{"compound": "SnCu2MgSe4", "space_group": "C2/m", "system": "(1 0 0) surface plane, thickness t = 6.3 Å", "method": "PBE", "E_vac − E_F [eV]": 5.45}
{"compound": "SnAuY", "space_group": "P63mc", "system": "(10-10) surface plane, thickness t = 8.2 Å", "method": "r2SCAN", "E_vac − E_F [eV]": 4.54}
{"compound": "Os2P2NCl", "space_group": "Pc", "system": "(0 1 0) surface plane, thickness t = 16.8 Å", "method": "RPBE", "E_vac − E_F [eV]": 5.05}
{"compound": "ordered Sc0.5In0.5N", "space_group": "P4/mmm", "system": "(1 1 0) surface plane, thickness t = 9.1 Å", "method": "PBE", "E_vac − E_F [eV]": 3.92}
{"compound": "Cu (copper)", "system": "thin film exposing the (0001) face, thickness ≈ 8 Å", "method": "PBEsol", "E_vac − E_F [eV]": 4.91}
{"compound": "VSi", "space_group": "Amm2", "system": "(010) surface, 7.5 Å film", "method": "PBE", "E_vac − E_F [eV]": 4.09}
{"compound": "Heusler SnNi2Mn", "space_group": "Fm-3m", "system": "(1 1 0) surface plane, thickness t = 4.2 Å", "method": "PBEsol", "E_vac − E_F [eV]": 4.45}
{"compound": "rock-salt TiN", "space_group": "Fm-3m", "system": "(110) surface, 4.5 Å film", "method": "PBEsol", "E_vac − E_F [eV]": 3.30, "measured": "TiN (Fm-3m): work function = 4.6 eV"}